Computed values

Task: estimate the r2SCAN+rVV10 result for one Zn atom on free-standing monolayer 1H-MoS2 with O in place of one S of the upper face (at the transition state for passing through).
Answer: shortest Zn-Mo distance 2.47 Å and deformation energy of the sheet 6.69 eV